- ZrSi₅N₈ (I4̄): DFT (PBEsol) crystallographic density D_x 3.872 g/cm3, average nearest-neighbor distance 1.759 Å, a 6.687 Å, c lattice constant 6.592 Å, average distance from the Zr site to its 4 nearest neighbors 1.998 Å
- SnPd₃Te₂Se₆ (P1): DFT (r2SCAN) crystallographic density D_x 7.002 g/cm3, average nearest-neighbor distance 2.574 Å, a 6.545 Å, lattice parameter b 6.669 Å, c lattice constant 7.720 Å, average distance from the Sn site to its 6 nearest neighbors 2.742 Å
- Ti (Fm-3m): DFT (PBEsol) crystallographic density D_x 4.763 g/cm3, average nearest-neighbor distance 2.868 Å, a 4.057 Å, average distance from the Ti site to its 12 nearest neighbors 2.868 Å; vs measured: Ti (fcc, Fm-3m): a = 4.116 Å (film, nanostructure, nanocrystalline, ECR plasma sputtered on NaCl, X-ray and electron diffraction); Ti (hcp, P63/mmc): density 4.507 g/cm³ (293 K)
- Ni5Ag3 (Pmm2): DFT (r2SCAN) crystallographic density D_x 9.775 g/cm3, average nearest-neighbor distance 2.525 Å, a 2.673 Å, lattice parameter b 8.546 Å, c lattice constant 4.590 Å, average distance from the Ni site to its 12 nearest neighbors 2.632 Å